[r2SCAN] tetragonal Gd2Pd2In [P4/mbm, tetragonal]: Vzz(Gd) = 6.13 ×10²¹ V/m², Gd-site field-gradient asymmetry parameter = 0.03, modulus of the gadolinium nuclear quadrupole coupling e²Qq/h = 188 MHz, highest zero-field quadrupole resonance frequency of the Gd nuclei = 94.2 MHz, Vzz(Pd) = 12.0 ×10²¹ V/m², Pd-site field-gradient asymmetry parameter = 0.41
[r2SCAN+rVV10] CsAcSnS3 [P21/m]: Vzz(Cs) = -6.62 ×10²¹ V/m², Cs-site field-gradient asymmetry parameter = 0.34, modulus of the cesium nuclear quadrupole coupling e²Qq/h = 0.549 MHz, highest zero-field quadrupole resonance frequency of the Cs nuclei = 0.116 MHz, Vzz(Ac) = 19.4 ×10²¹ V/m², Ac-site field-gradient asymmetry parameter = 0.72